Calculated properties

MgCp2 adsorbed on bare wurtzite ZnO(10-10), 0.75 intact molecules per nm²
functional: RPBE-D3//r²SCAN+rVV10
remark: not checked against measurements; partly dissociated, with a bond stretched by over 18%
adsorption energy (negative if bound): -3.17 eV

GaAs [F-43m], Ti on Ga's site at the Ga core of the Lomer edge dislocation, Burgers vector 1/2⟨110⟩, line along ⟨110⟩, glide plane (001), core structure: 5/7 ring, one defect per 16.0 Å of line
functional: DFT-r2SCAN
remark: this method missed its lab check in Si; may be much too strong, as the cell's other dislocations add to the shear; the crystal between the cell's cores is strongly sheared
binding energy to the dislocation (positive if they attract, charge +1): 0.68 eV

MoOF4(ads) on Al-precovered Mo(110) with an Al areal density of 14.3 × 10^14 cm⁻², supercell area of 1.12 nm²
functional: rev-vdW-DF2
remark: this method missed its lab check on clean surfaces; an adsorbed state may be short-lived; it may split as it lands
adsorption energy (negative if bound): -3.28 eV
change in adsorption energy from the clean surface (positive if weaker): 0.32 eV

AlOs [Pm-3m], vacancy-assisted Re migration, substitutional on the Al site, paired with an Al vacancy, chemical potentials limited by the elemental phases or spontaneous vacancy formation, competing compounds neglected
functional: PBEsol on r²SCAN geometries
remark: the same calculation in r2SCAN missed its lab check; diffusion in real samples may be far faster
activation energy of diffusion with equilibrium vacancies (Os-rich): 7.30 eV
activation energy of diffusion with equilibrium vacancies (Al-rich): 8.00 eV

Si2H6(ads) on TaSi2(10-12) (Si-term., 7.9 CH3O/nm² preadsorbed), supercell area of 1.53 nm²
functional: rev-vdW-DF2
remark: the surface itself rearranges; the layer rearranges into a lower form than its reference; an adsorbed state may be short-lived; it may split as it lands; the layer has a lower arrangement that the search missed; the search may have missed a lower arrangement of the layer; may include a further rebuilding of the surface
net Bader charge on the adsorbate: 0.01 e
work function change on adsorption: 0.07 eV
highest harmonic wavenumber of the adsorbate: 2173 cm-1

hydroxyl-terminated bixbyite In2O3(111) with 3.4 bridging OH groups per square nanometer, surface O atom (bonded to 2 H and In; donating an H bond to Cl, donating an H bond to O; 0.6 Å above the adsorbate-free surface's top heavy atom) beside reacted HCl (split into Cl (on In) and H (on O)), coverage = 0.56/nm2
functional: r²SCAN+rVV10
remark: other products may be lower
shortest bond length O-H: 0.97 Å
longest bond length O-H: 0.98 Å
bond length O-In: 2.30 Å
hydrogen-bond length from H to its acceptor (donated to O): 2.10 Å
hydrogen-bond length from H to its acceptor (donated to Cl): 2.14 Å

CO adsorbed at the a-Si3N4 surface with 4.3 nm⁻² F and 4.3 nm⁻² NH, 0.86 intact molecules per nm²
functional: r²SCAN+rVV10
remark: one small patch, and a learned potential made the glass; the surface is metastable, as it has a lower form; at best metastable, as a reacted form is lower in r2SCAN+rVV10
shortest nonbonded distance from adsorbate C to surface H: 2.54 Å
largest change in C-O bond length on adsorption: -0.001 Å

SiO2/4H-SiC stack with (0001) and (000-1) interfaces (model 4), added F atom (bonded to 1 H at 0.94 Å; 2.2 Å into the amorphous SiO2 from the interface at the Si face (0001) of 4H-SiC) at a regular C-C bond with added 2 F (charge +1; spin moment 1 μB; 0.1 Å into the 4H-SiC from the interface at the Si face (0001) of 4H-SiC) in a stack
functional: PBEsol ΔSCF on HSE06 geometries
remark: atoms' shifts narrowly missed their lab check; one small model of the interface; the mean of any spin-split line; the passivant doesn't stay bonded at the defect; a bond of the stack has broken; the named bond stays whole, and another breaks
core-level F 1s binding energy (from the valence band maximum of 4H-SiC, calibrated to one measured line): 685.18 eV

RuAl [Pm-3m], I trapped at a vacancy of Ru
functional: r²SCAN+rVV10 on rescaled r²SCAN geometries
remark: not checked against measurements; the lowest interstitial has a host atom off its site, which may take a high barrier to reach; the small cell strains the interstitial, raising its energy
log10 of the vacancies per host atom needed to trap half of the I (100 °C): -86.7
log10 of the vacancies per host atom needed to trap half of the I (400 °C): -48.0
log10 of the vacancies per host atom needed to trap half of the I (800 °C): -30.0

HCO coadsorbed with EtCp on Ru(10-15) (EtCp preadsorbed at 1.8 nm⁻²), supercell area of 1.69 nm²
functional: rev-vdW-DF2
remark: this method missed its lab check on clean surfaces; the clean surface's cell may differ in width
change in adsorption energy from the clean surface (positive if weaker): 0.17 eV

α-cristobalite-type SiO2(101) with a surface OCH3 concentration of 4.9 × 10¹⁸ m⁻², C atom (in CH3AlCl; bonded to 3 H and Al) of reacted AlMe2Cl (split into CH3AlCl (on O) and C2H6 (with CH3 from the slab, with no bond to the surface)), coverage = 0.61/nm2
functional: HSE06 ΔSCF on r²SCAN+rVV10 geometries
remark: not checked against measurements; other products may be lower
core-level C 1s binding-energy shift (relative to C bonded to 3 H and Al in gaseous AlMe2Cl): -1.92 eV

4H-silicon carbide, H at an interstitial site neighboring a Ga-for-Si substitution, 4H polytype, charge 0, on the Si site with 4 C at 1.89 to 1.90 Å, atom: Ga with 1 H at 1.70 Å and 4 C at 1.92 to 2.45 Å, part of the defect
functional: PBEsol ΔSCF on r²SCAN geometries
remark: such values missed their lab check, which had only other elements
core-level Ga 2p binding-energy shift (relative to Ga on Si's site at charge -1): 1.25 eV

a bilayer of PtSSe (S-Pt-Se from the bottom) on SnS2 in AbC AcB stacking, sites lettered from the bottom, anions in capitals, strained to a common lattice
functional: optB86b-vdW
remark: not checked against measurements
calculated band gap: 0.90 eV

amorphous In-Ga-Zn oxide (In:Ga:Zn = 1:3:6), Zn atom (neighbours O at 1.96, 1.98, 1.98 and 2.09 Å; nearest metal Zn at 2.71 Å; 2.54 Å from the defect) at an O vacancy (charge +2; the missing O was bonded to 2 Ga and 2 Zn; nearest metals Zn at 2.1 Å, Ga at 2.5 Å, Zn at 2.5 Å, Ga at 3.3 Å and Ga at 3.3 Å)
functional: LAK ΔSCF on r²SCAN geometries
remark: not checked against measurements; a learned potential made the glass; includes a lasting rearrangement of the glass; without the cell's charged background, about 0.2 eV higher per unit of positive charge
core-level Zn 2p binding-energy shift (relative to its element's mean in the defect-free film): 0.77 eV

zinc- and hafnium-codoped wurtzite GaN, with 8.33% and 8.33% of cation sites occupied, respectively, single-domain (0001) epitaxial film, +2% biaxial strain, alloy modeled by one Ga40Zn4Hf4N48 SQS
functional: DFT-PBEsol
remark: not checked against measurements
elastic constant C11: 285 GPa
elastic constant C12: 105 GPa
elastic constant C13: 94 GPa
elastic constant C33: 282 GPa
elastic constant C44: 85 GPa

Co diffusion along the coincidence-site-lattice interface between Cu(111) and β-Si3N4(0001), commensurate 9:1 interface supercell, rotated 0°, Si3N4 strained -0.3%/-0.3%
functional: DFT-PBEsol
remark: the same calculation in r2SCAN missed its lab check; an idealized interface
segregation energy from its most stable site in bulk Cu (negative if bound): -0.45 eV

gaseous SnCl2(NHMe2), name: dichloro(dimethylamine)tin
functional: binary-encounter-Bethe (BEB) theory on G0W0 levels//ωB97X-D3(BJ)
remark: not checked against measurements
electron-impact ionization rate coefficient (Maxwellian electrons, kT = 2 eV): 6.9e-16 m³/s
electron-impact ionization rate coefficient (Maxwellian electrons, kT = 3 eV): 5.2e-15 m³/s
electron-impact ionization rate coefficient (Maxwellian electrons, kT = 5 eV): 3.2e-14 m³/s
electron-impact ionization rate coefficient (Maxwellian electrons, kT = 10 eV): 1.5e-13 m³/s

interstitial H in amorphous In-Ga-Sn-Zn oxide (In:Ga:Sn:Zn = 2:1:1:2), mean of 3 sites with 2 Zn coordinating the site, EF at the conduction band bottom, against ½H2
functional: DFT-HSE06
remark: a learned potential made the glass; not checked against measurements
formation energy (charge -1, counting only the hydride at -1): 1.51 eV

wurtzite AlN [P63mc], Li on Al's site next to Sc on Al's site, charge +1, spin 3/2, about Cs symmetry, nucleus: Sc with 4 N at 2.03 to 2.08 Å, part of the defect, 3.02 Å from the atom with the most spin
functional: DD-PBE0 on HSE06 geometries
net spin on the atom (in its Voronoi cell): -0.001 electrons

TiF3–TiSi2(131) adsorption system (Strukturbericht C54 substrate, Si/Ti termination, Miller indices in the a < b < c setting)
functional: detailed balance with unit sticking on rev-vdW-DF2
remark: this method missed its lab check on binding energies
log10 of the desorption rate constant in s⁻¹ (200 °C): -23.2
log10 of the desorption rate constant in s⁻¹ (300 °C): -16.1
log10 of the desorption rate constant in s⁻¹ (400 °C): -11.1

CH3N(CH3)CH2C(CH3)O adsorbed on Al/Ni-terminated NiAl(110) precovered with 2.4 dmap per nm², 1.64 nm² cell, dmap: 1-dimethylamino-2-propoxide
functional: rev-vdW-DF2
remark: this method missed its lab check on clean surfaces; the layer has a lower arrangement that the search missed
adsorption energy (negative if bound): -0.49 eV

magnesium at a Σ5 coincidence-site-lattice symmetric tilt boundary in fcc Al, (210) plane and [001] tilt axis, substitutional at Al site, 2.8 solute atoms/nm²
functional: PBEsol + Landauer transport
remark: the same calculation in r2SCAN missed its lab check on pure metals' clean boundaries; may not be converged
specific resistance added to the clean boundary's: 0.108 fΩ m²
specific resistance: 0.494 fΩ m²
mean electron reflection probability: 42.4 %
Landauer conductance per area: 0.8592 ×10¹⁵ S/m²

aqueous H3PO4 etch reaction that breaks the Ga-O bond of [Ga(OH)3-OSi(OH)3]⁻ (Ga-silicate model cluster), 3 added explicit waters, c(etchant) = 1 mol/L, via initial addition of the new group to the metal
functional: ωB97M-V/C-PCM//B3LYP-D4
remark: this method missed its lab check; the change with temperature is unreliable; the metal has fewer neighbors than in many solids, so may react far more easily than its film; the metal may hold too few waters; ωB97M-V's barriers on metals are below measured ones; forms with a further bridge, which can be much lower, were left out
log10 of the Eyring rate per bond in s⁻¹ (80 °C, 1 mol/L of etchant): 4.9
log10 of the Eyring rate per bond in s⁻¹ (160 °C, 1 mol/L of etchant): 6.3

a free-standing (101) film of 6 cation layers cut from tetragonal (P42/nmc) ZrO2, indexed on a 3.6 × 3.6 × 5.2 Å cell, bare, doped with 1 La for Zr and 1 F for O per 45 Å² cell, dopants in the second cation layer
functional: LDA on r²SCAN+rVV10 geometries
remark: the same calculation in r2SCAN+rVV10 missed its lab check
segregation energy from the film's middle (negative if favorable): -0.509 eV per La